{"formula": "CsGaSe2", "sg": "C2/m", "xc": "r²SCAN+rVV10", "volume [Å3/atom]": 33.3}
{"formula": "CaHfZr2C2N2", "sg": "R3m", "case": "(01-15) surface", "xc": "DFT (r2SCAN)", "surface energy γ [J m⁻²]": 1.78}
{"formula": "scheelite-type potassium tetraoxotechnetate(VII)", "experimental value": "formation enthalpy = -1035.1 kJ/mol (298 K)", "xc": "r²SCAN+rVV10", "formation energy [eV/atom]": -1.86}
{"formula": "Nb2Au", "sg": "Cmme", "xc": "DFT (r2SCAN)", "formation energy [eV/atom]": -0.08}
{"formula": "CdCO3·H2O", "sg": "C2/c", "xc": "hybrid DFT (HSE06)", "calculated direct gap Eg^dir [eV]": 4.79}
{"formula": "UBC (uranium boron carbide)", "sg": "Cmcm", "xc": "DFT-PBEsol", "volume [Å3/atom]": 11.5}
{"formula": "thortveitite (scandium pyrosilicate)", "sg": "C2/m", "experimental value": "density = 3.3 g/cm³ (thortveitite)", "xc": "hybrid DFT (HSE06)", "calculated direct gap Eg^dir [eV]": 6.57, "density [g cm⁻³]": 3.39, "E_compound − E_competing phases [meV atom⁻¹]": -26}
{"formula": "Cu9Sb3BTe12", "sg": "R3", "xc": "DFT (r2SCAN)", "magnetic moment per atom [μB per atom]": 0.00}
{"formula": "Ni23Ge6Se4", "sg": "Cm", "xc": "r²SCAN+rVV10", "magnetic moment per atom [μB per atom]": 0.00}
{"formula": "AgF (silver monofluoride)", "sg": "P63/mmc", "xc": "DFT (r2SCAN)", "magnetic moment per atom [μB per atom]": 0.00}
{"formula": "Cs2Cu6S5", "sg": "I4/mmm", "xc": "DFT (r2SCAN)", "density [g cm⁻³]": 5.18, "E_compound − E_competing phases [meV atom⁻¹]": 16, "atomization energy per atom [eV/atom]": 3.64, "density of states at the Fermi level [per eV per atom]": 0.51}
{"formula": "Rb4LiSc2CuP4", "sg": "I222", "xc": "hybrid DFT (HSE06)", "calculated direct gap Eg^dir [eV]": 1.65, "calculated band-gap energy (incl. SOC) [eV]": 1.58}